Calculated properties

formula, case, theory, remark, result
a-Al2O3 (7.2 OH/nm²), "reaction [C2H3O2]* + MoOCl4 → Cl* + [C2H3O2]MoOCl3* at a full inhibitor layer of acetic acid (bound by AcOH + OH* → C2H3O2* + H2O; 5.4 per nm²), less one molecule per cell,, in-plane cell area 1.11 nm²", r2SCAN+rVV10, one patch of a glass that a learned potential made; the reference layer relaxed to a lower form; the slab has a lower form, QTAIM charge of the reacting Al atom at the transition state 2.57 e; QTAIM charge of the reacting O atom at the transition state -1.29 e; QTAIM charge of the reacting Mo atom at the transition state 2.43 e; QTAIM charge of the reacting Cl atom at the transition state -0.65 e
clean AlN(10-10) surface, "etch step *AlCl + HCl(g) → *AlCl-Cl + H (on 1 N) (HCl splitting its H-Cl bond; once the site has reacted with 1 HCl), A_cell = 0.93 nm²", r2SCAN+rVV10, the saddle covers only a later part of the step; charges from the smooth valence density, AIM atomic charge of the reacting Al at the TS geometry 2.40 e; AIM atomic charge of the reacting N at the TS geometry -2.03 e; AIM atomic charge of the reacting Cl at the TS geometry -0.84 e; AIM atomic charge of the reacting H at the TS geometry 0.41 e
NiAl(110) with 1.1 F per nm² on its terrace, "etch step *AlF2 + *F → AlF3(g) (the Al is an adatom, and takes F from the terrace), 0.92 nm² cell", r2SCAN+rVV10, -, Bader atomic charge of the reacting aluminum atom in the transition-state structure 2.18 e; Bader atomic charge of the reacting fluorine atom in the transition-state structure -0.91 e
amorphous SiO2 with 4.1 OH per nm², "reaction O-H* + AlCl3 → O-AlCl2* + HCl, 1.45 nm² cell", r2SCAN+rVV10, one patch of a glass that a learned potential made; the slab has a lower form, QTAIM charge of the reacting Al atom at the transition state 2.53 e; QTAIM charge of the reacting Cl atom at the transition state -0.58 e
RuAl(110) with 1.0 Cl per nm² on its terrace, "etch step *AlCl2 + *Cl → AlCl3(g) (the Al is an adatom, and takes Cl from the terrace), 1.00 nm² slab cell", r2SCAN+rVV10, r2SCAN+rVV10's magnetism here may be an artefact, Bader atomic charge of the reacting aluminum atom in the transition-state structure 2.12 e; Bader atomic charge of the reacting chlorine atom in the transition-state structure -0.76 e
α-AlF3(01-12) with one added AlF3 unit, "ligand transfer F* + SiCl3(CH3) → Cl* + SiFCl2(CH3), which hands Cl to the added Al atom (originally bonded to 5 F), 1.92 nm² cell", r2SCAN+rVV10, -, Bader atomic charge of the reacting aluminum atom in the transition-state structure 2.63 e; Bader atomic charge of the reacting fluorine atom in the transition-state structure -0.90 e; Bader atomic charge of the reacting silicon atom in the transition-state structure 2.99 e; Bader atomic charge of the reacting chlorine atom in the transition-state structure -0.76 e
otherwise bare AlAs(110), "reaction AsH3(g) + CH3* → AsH2* + CH4(g) (exchange with a surface group; the molecule's H atom bonds to the surface group's C atom, and the rest of the molecule stays on the surface) at a surface Al atom, H on an adjacent As, 1.36 nm² surface cell", r2SCAN+rVV10, -, "q_B(reacting Al, TS) 2.15 e; q_B(reacting C, TS) -0.63 e; q_B(reacting As, TS) 0.12 e; q_B(reacting H, TS) 0.14 e"